DFT results

We ran r²SCAN on BaPbTi3O8 (Cm) and found that its directionally averaged hole effective mass (harmonic mean) is 1.591 mₑ and its highest phonon frequency at q = 0 for the cell used in the calculation is 694.7 cm-1. When intermetallic Zr8FeNiCo2 (P422, no. 89) is calculated with GGA-PBEsol, the cell volume per atom is 17.7 Å^3/atom. When La4S2TeSeH4 (C2/m, no. 12) (biaxially strained by +1.6% in the (001) plane) is calculated with GGA-PBEsol, the cell volume per atom is 19.3 Å^3/atom. We ran r2SCAN+D3(BJ) on rhombohedral Se (R-3, no. 148) (at 6 gigapascals) and found that its lowest optical-branch frequency at the BZ center (negative for an imaginary mode) is 99.42 cm-1. When La4Cu2LiZnSi4 (Imm2, no. 44) is calculated with SevenNet-l3i5 (machine-learned potential), the heat of formation is -0.63 eV/atom. When SnSi3O8 (Cmmm) is calculated with GGA-PBEsol, the lowest optical-branch frequency at the BZ center (negative for an imaginary mode) is 175.6 cm-1, the direction-averaged lattice contribution to the thermal conductivity at 300 K is 23.06 W/(m·K) and the directionally averaged lattice thermal conductivity at 300 K without isotope scattering is 23.70 W/(m·K). We ran HSE06+D3(BJ) on the zirconium tin platinum selenide ZrSnPt3Se10 (P3m1, no. 156) (at 6 gigapascals) and found that its calculated band gap is 0.00 eV. When Lu2TaNbO8 (P2) is calculated with r2SCAN+D3(BJ), the static dielectric constant is 17.0. When Ga2SSe2 (Imm2, no. 44) is calculated with r²SCAN, the cell volume per atom is 24.3 Å^3/atom. We ran MS1 on the manganese iron oxide MnFeO3 (R3, no. 146) and found that its near-Fermi-level density of states (DOS, window half-width ≈ 0.2 eV) is 0.503 states/eV per atom, its spin polarisation near the Fermi level is -1.54 % and its maximum local spin moment is 3.818 Bohr magnetons. When CdZn4S4Te (R3m) is calculated with AM05, the effective mass of electrons is 0.14 mₑ. When SnGe5Si2 (R3m) is calculated with HSE12, the cell volume per atom is 23.4 Å^3/atom. We ran DD-r2SCANH on the cesium gold copper arsenide Cs4AuCuAs2 (C2/m, no. 12) and found that its calculated band gap is 1.92 eV. We ran HSE on Cs2Li3At5 (C2/m, no. 12) (biaxially strained by +1.2% in the (100) plane) and found that its distance from At to its farthest first-shell neighbor is 2.872 angstrom and its strain perpendicular to the (100) plane is -1.111 %. We ran r²SCAN on intermetallic InTiZnGa (Pmmm, no. 47) and found that its crystallographic density Dx is 7.395 g/cm^3, its average nearest-neighbour interatomic distance is 2.840 angstrom, its cell parameter a is 4.011 angstrom, its lattice parameter b is 4.022 angstrom, its lattice parameter c is 4.145 angstrom and its average In-site bond length (12 nearest neighbors) is 2.871 angstrom. When RhGeO4 (Cmmm, no. 65) (+2% strain along the [010] axis, no transverse cell relaxation) is calculated with MACE-MPA-0 (machine-learned potential) (remark: without LO-TO splitting), the maximum zone-center phonon frequency (no LO-TO splitting) is 645 cm-1.